Calculated properties

crystal	symmetry	case	functional	remark	result
rutile magnesium fluoride	#136	Li substituting for Mg (Li_Mg)	DD-RSH-CAM	a lower state may be missing; this method missed its lab check on levels	zero-phonon line for electron capture in charge state 0 9.72 eV; lattice reorganization energy λ (e⁻ capture, initial q = 0) 2.58 eV; avg. phonon energy (e⁻ capture at q = 0) 50 meV; S (Huang–Rhys, lower bound) for e⁻ capture at q = 0 52.0; classical electron capture barrier ΔEb (initial charge 0) 4.94 eV; luminescence band maximum for radiative capture of an electron by the defect with charge 0 7.14 eV
amorphous In-Ga-Zn oxide (In:Ga:Zn = 3:1:1)	-	O atom (of a hydroxyl; neighbours In at 2.14 Å (which has 6 O), In at 2.34 Å (6 O), In at 2.43 Å (5 O); H at 0.969 Å; 0.97 Å from the defect) at interstitial H (charge +1; as a hydroxyl; nearest metals In at 2.5 Å, In at 2.8 Å, In at 2.9 Å, In at 3.1 Å and In at 3.1 Å)	r2SCAN with a full core hole	such values missed their lab check; a learned potential made the glass	change in oxygen K-edge X-ray absorption onset energy from that of the same atom without the defect 2.33 eV; defect-induced shift of the same atom's O K-edge absorption centroid 0.96 eV
otherwise H-covered Si(110)	-	reaction SiH2(g) → SiH2* (addition to dangling bonds; the Si atom bridges the two sites) at two bonded surface atoms (bare Ge and bare Ge), 1.25 nm² cell	r2SCAN+rVV10	this method missed its lab check on barriers; no saddle was found	activation barrier from the start of the path 0.00 eV
amorphous In-Ga-Zn oxide (In:Ga:Zn = 4:1:1)	-	In atom (bonded to 6 O; 3.47 Å from the defect) at interstitial H (charge -1; as a hydroxyl; nearest metals Ga at 2.4 Å, In at 2.6 Å, In at 2.7 Å, In at 2.8 Å and In at 3.2 Å)	HSE06 on r2SCAN geometries	such values missed their lab check, which had only other elements; a learned potential made the glass; metals trap two of the electrons, and in HSE06 such forms are almost never as stable as charge +1; includes a lasting rearrangement of the glass	indium-115 quadrupolar coupling C_Q 211 MHz
amorphous phase of In-Ga-Zn-O with 2:1:3 cation stoichiometry	-	O atom (neighbours Ga at 1.79 Å (which has 4 O), In at 2.13 Å (5 O), In at 2.17 Å (4 O); 2.68 Å from the defect) at an O vacancy (charge 0; the missing O was bonded to 1 In, 2 Ga and 1 Zn; nearest metals Ga at 1.5 Å, In at 1.9 Å, Zn at 2.0 Å, Ga at 2.4 Å and In at 3.2 Å)	LAK ΔSCF on r2SCAN geometries	not checked against measurements; a learned potential made the glass	core-electron binding energy shift ΔCEBE of O 1s from the O mean in the defect-free film -0.33 eV
gas-phase dissociation Mo(cod) → Mo + cod	-	cod: 1,5-cyclooctadiene	PBE0-D3(BJ)//ωB97X-D3(BJ)	not checked against measurements	energy required to break the bond at T = 0 K 1.77 eV
a-Al2O3 slab with 7.2 surface OH per nm²	-	reaction [C2H5O]* + Mo(cht)(CO)3 → [C2H5O]Mo(cht)(CO)2* + CO (Mo(cht)(CO)3 = tricarbonyl(cycloheptatriene)molybdenum) at a full inhibitor layer of ethanol (bound by EtOH + OH* → C2H5O* + H2O; 5.4 per nm²), less one molecule per cell,, A = 1.11 nm² per cell	optB88-vdW//r2SCAN+rVV10	not checked against measurements; a spectator ligand has slipped on or left its metal; from a constrained structure, not a true saddle; one patch of a glass that a learned potential made; the slab has a lower form	transition-state level, with the zero of energy at the separated reactants 0.25 eV; activation barrier relative to the adsorbed state 1.42 eV
β-Si3N4(0001) with 6.0 NH2/nm² and 6.0 NH/nm²	-	band of the Si-N stretch of NH2 bonded to Si (mixed with the motion of the slab's own bonds; 3 modes per cell) at the reacting site before the step N-H* + MoCl5 → N-MoCl4* + HCl, in-plane cell area of 1.5 nm²	r2SCAN+rVV10	such values missed their lab check in r2SCAN+rVV10	lowest harmonic normal-mode frequency within the band 825 cm⁻¹; harmonic vibrational frequency of the band's highest mode 846 cm⁻¹; ν̃_harm (E ⊥ surface) 845 cm⁻¹; harmonic wavenumber for an electric field parallel to the surface 830 cm⁻¹
the gas-phase dissociation VO⁻ → V⁻ + O	-	-	ωB97M-V//ωB97X-D3(BJ)	not checked against measurements; unsure, as CCSD(T) disagrees	fragmentation energy at 0 K 6.74 eV
clean (111) surface of iridium	-	surface Ir atom (bonded to 9 Ir, and to Cl and Mo of the adsorbate; 0.1 Å above the adsorbate-free surface's top heavy atom) beside reacted MoOCl4 (split into Cl3MoO (on Ir) and Cl (on Ir)), 0.98 nm⁻² coverage	r2SCAN on r2SCAN+rVV10 geometries	other products may be lower	Ir Bader charge (ground state) 0.03 e; Bader charge on Ir in the core-hole state, including the charge of the hole -0.12 e
gas-phase dissociative ionization e⁻ + SnCl4(thf) → SnCl4⁺ + THF + 2 e⁻	-	thf: tetrahydrofuran	B2GP-PLYP-D3(BJ)//ωB97X-D3(BJ)	not checked against measurements	reaction threshold energy from thermochemistry at 0 K 11.85 eV
rhombohedral BaTiO3	R3m	interstitial Cl	HSE	the guest may have taken a host atom's site; this charge state isn't settled	distance between Cl and its nearest neighbor Ti in the +1 charge state 2.38 Å; distance between Cl and its nearest neighbor Ti in the -1 charge state 2.38 Å
clean (111) surface of copper	-	C atom (bonded to 3 H and C) of intact adsorbed EtCOOH, 1.14 nm⁻² coverage	r2SCAN on r2SCAN+rVV10 geometries	-	C Bader charge (ground state) 0.05 e
amorphous phase of In-Ga-Zn-O with 1:1:2 cation stoichiometry	-	In atom (neighbours O at 2.11, 2.14, 2.16, 2.21, 2.27 and 2.29 Å; nearest metal Zn at 2.85 Å; 3.87 Å from the defect) at interstitial H (charge 0; as H on metal; nearest metals Zn at 1.7 Å, Zn at 2.3 Å, In at 2.7 Å, Ga at 2.7 Å and Zn at 3.0 Å)	r²SCAN	a learned potential made the glass; this form is never the stable one in HSE06	site-projected s spin magnetisation (PAW sphere) -0.001 electrons; spin-up minus spin-down p occupancy of the atom's PAW sphere -0.001 electrons; nd↑ − nd↓ in the atom's PAW sphere 0.001 electrons
CCO on the (211) surface of rhodium precovered with 5.6 oxygen atoms per nm²	-	in-plane cell area 1.07 nm²	rev-vdW-DF2	the search may have missed a lower arrangement of the layer	net QTAIM charge on the adsorbate -0.50 e; work function shift upon adsorption 0.31 eV; upper end of the adsorbate's harmonic vibrational spectrum 1739 cm⁻¹
amorphous HfO2 with 6.7 OH per nm²	-	inhibitor layer of 3-hexyne (bound by hexyne + H* → C6H11*), 1.19 nm² cell	HSE06-D3(BJ)//r2SCAN+rVV10	r2SCAN+rVV10 missed its lab check on layers' densities and losses; one patch of a glass that a learned potential made; this layer may not form	θ_sat, until sites run out or further molecules gain over 0.5 eV less than the first 2.5 molecules per nm²
amorphous In2O3	-	O atom (of a hydroxyl; neighbours In at 2.19 Å (which has 5 O), In at 2.25 Å (5 O), In at 2.54 Å (6 O); H at 0.978 Å; 0.98 Å from the defect) at interstitial H (charge +1; as a hydroxyl; nearest metals In at 2.6 Å, In at 2.6 Å, In at 2.6 Å, In at 3.1 Å and In at 3.5 Å)	LAK with a full core hole on r2SCAN geometries	such values missed their lab check; a learned potential made the glass	change in oxygen K-edge X-ray absorption onset energy from that of the same atom without the defect 2.37 eV; defect-induced shift of the same atom's O K-edge absorption centroid 0.86 eV
gaseous HfCl2Br⁺	-	singlet, cation of: bromodichlorohafnium	ωB97X-D3(BJ)	-	distance from central Hf to ligand Cl 2.255 Å; distance between the hafnium and bromine atoms 2.394 Å; θ(Br–Hf–Cl) 111 deg; θ(Cl–Hf–Cl) 111 deg
Si(OEt)4 adsorbed on TiN(111), with a full layer of O in the places of the next N	-	non-dissociative adsorption, θ = 0.68 nm⁻²	vdW-DF2	an idealized termination; a bond of the surface opens	minimum O-Ti distance between adsorbate O and surface Ti 2.19 Å
C15 Be2Nb	-	r²SCAN geometry	LAK	-	G/A (ballistic) across (001) 0.390 ×10¹⁵ S/m²; G/A (ballistic) across (110) 0.398 ×10¹⁵ S/m²; G/A (ballistic) across (111) 0.389 ×10¹⁵ S/m²
first intermediate in the aqueous cleavage of the Si-N bond of SiH3-NHSiH3 (a cluster model of hydrogen-rich nitride or polysilazane) by F⁻	-	3 further explicit waters, etchant at 1 mol/L, associative path; at this point: adduct	ωB97M-V/SMD//B3LYP-D4	-	bond order (Wiberg) of the Si–N linkage to the departing fragment 0.75; intrinsic atomic orbital partial charge on the central silicon atom 0.96 e; IAO charge q(N) of the leaving atom -1.16 e; WBI of the newly formed Si–F bond 0.23
Sn(NMe2)4 adsorbed on amorphous InGaZnO4 with 6.9 OH per nm²	-	non-dissociative adsorption, θ = 0.86 nm⁻²	ωB97M-V//r2SCAN+rVV10	not checked against measurements; one small patch, and a learned potential made the glass; the surface is metastable, as it has a lower form; at best metastable, as a reacted form is lower in r2SCAN+rVV10	adsorption energy, defined as E(adsorbate/surface) − E(surface) − E(free adsorbate) -2.41 eV
chlorine-covered silicon (001) 2×1 surface	-	reaction Ge2H6(g) + Cl* → GeH3* + GeH3Cl(g) (exchange with a surface group; the two bonds swap partners) at a surface Si atom, A = 2.36 nm² per surface cell	r2SCAN+rVV10	not checked against measurements; includes a rearrangement after desorption	ΔE‡_overall, largest rise from any state to a subsequent one, desorption step included 2.41 eV
a-InGaO (In:Ga = 3:1)	-	In atom (bonded to 5 O at 2.02 to 2.30 Å), melt-quench model no. 4, without defects	LAK on r2SCAN geometries	such values missed their lab check, which had only other elements; a learned potential made the glass	indium-115 quadrupolar coupling C_Q -257 MHz